DFT results

crystal	symmetry	system	method	remark	calculated bandgap [eV]	expt.
CaZrN2	R-3m	-	ωB97X	-	5.87	-
RbBaAs	P4/nmm	-	DD-r²SCANH	-	1.73	-
Na2CaHfTe4	P2/m	(001) biaxial strain, ε = -1.6%	optB88-vdW	doubtful: the gap is so narrow that the bands may be crossed or inverted	0.14	-
KAsTe2	R3m	-	GW (G0W0 from r²SCAN)	-	1.28	-
MoN2F4	P-1	pressurized to 4 GPa	PBEsol+SOC	-	0.00	-
NiPtAl4	P4/mmm	-	HISS	-	0.00	-
rutile SnO2	-	(100) biaxial strain, ε = +0.75%	ωB97X	-	7.72	unstrained SnO2 (P42/mnm): band gap = 3.6 eV (0 K)
Ca5Au2O8	I4/mmm	-	PBEsol	-	1.26	-
NaLi2Zr3Rh3Sn3	Imm2	pressurized to 9 GPa	HSE06	-	1.90	-
LiNO3	R-3c	-	HSE06	-	5.24	-
SnHg2TeSSe	P2_1	-	HSE06	-	1.47	-
CsCaCO3F	P-6m2	-	GW (G0W0 from r²SCAN)	-	6.96	-
SrLuAgSe3	Cmcm	-	PBE0	-	2.84	-
GaAl4P2As3	Imm2	-	GW (G0W0 from r²SCAN)	-	2.12	-
AgCdI3	C2/m	-	rVV10	-	1.32	-
H4GeNCl3	R3	pressurized to 2 GPa	evGW@r²SCAN	-	2.79	-
MgSiAsP	I2_12_12_1	-	WC	-	1.18	-
GaAl2N2P	P2_1	-	AM05	-	2.65	-
Mo2W5	R-3m	-	PBEsol+DMFT	-	0.00	-
Ti3WAu2	P4/mmm	-	HISS	-	0.00	-
TiPtCu2	I4/mmm	-	HSE06	-	0.00	-
HfTi2Te6	P-31m	(0001) biaxial strain, ε = -3%	PBEsol+DMFT	-	0.00	-
Ti4Si3GeS4	I-42m	-	HSE06	-	0.00	-
Sn2PbS2I2	C2/m	-	HISS	-	2.13	-